Calculated properties

- C₂HCl₅ [Pnma, orthorhombic]: rVV10 computed E_g 4.15 eV
- ZrNi3Ge2 [P63/mmc], on the lattice of TiNi3Ge2: DFT-r2SCAN computed E_g 0.00 eV
- Au2ZnGa3 [Pn-3m]: optB88-vdW computed E_g 0.00 eV
- ordered Ge₀.₅Si₀.₅O₂ [I4₁md, tetragonal], +3% biaxial strain in the (001) plane: QSGW computed E_g 6.81 eV
- ordered Sn₀.₅Ge₀.₄₃₇₅Si₀.₀₆₂₅ [P3m1, trigonal], +1% biaxial strain in the (11-20) plane: DFT-r2SCAN computed E_g 0.00 eV
- Al₃Co₂Pt [Cmmm, orthorhombic]: DFT-HSE06 computed E_g 0.00 eV
- CdB2O4 [I4/m], -1.2% uniaxial strain along [001]: DFT-HSE06 computed E_g 4.28 eV
- La₂O₄Pt [I4/mmm, tetragonal]: DFT-HSE06 (remark: doubtful) computed E_g 0.86 eV
- thoreaulite (O₆SnTa₂), -1% uniaxial strain along [010]: DFT-PBEsol computed E_g 2.16 eV
- PtTi [R-3m, rhombohedral]: DFT-HSE06 computed E_g 0.00 eV
- Cs3TaS4 [I-42m]: DFT-HSE06 computed E_g 3.66 eV
- GeSbSe [C2/m, monoclinic]: r2SCAN+D3(BJ) computed E_g 0.24 eV
- Al₈W [I4/mmm, tetragonal], -1% biaxial strain in the (001) plane: DFT (LDA) computed E_g 0.00 eV
- ordered Hf₁.₅Zr₀.₅As₂O [Amm2, orthorhombic]: DFT-HSE06 computed E_g 0.00 eV
- BaFeO₅Sr₂ [Immm, orthorhombic], spins ferromagnetic: DFT-HSE06 computed E_g 0.00 eV
- GeH₃Cl (monochlorogermane) [Cmc2₁, orthorhombic], +1% biaxial strain in the (001) plane: HSE06+D3 computed E_g 6.15 eV